Simulation summary

CCSD(T)//PBE0-D3(BJ) predicts that the gas-phase reaction BH2(OEt) → BH3 + MeCHO (remark: not checked against measurements; the saddle lies below the separated products) has an activation enthalpy at 298 K (one step) of 209.3 kJ/mol.